α-quartz silicon(IV) oxide (P3221), Zr dopant on a Si site next to a S dopant on an O site; HSE (remark: some electrons of S_O–Zr_Si(-2) may be the host's own); pair binding energy (isolated defects minus complex) for S_O^{×} + Zr_Si′ + e⁻ → (S_O-Zr_Si)′′: 1.28 eV